RPBE run on B diffusion along the bcc Mo Σ5[001](310) STGB (remark: the same calculation in r2SCAN missed its lab check) finished: migration barrier of the interstitial B (along [001]) = 2.03 eV, migration barrier of the interstitial B (along [1-30]) = 2.03 eV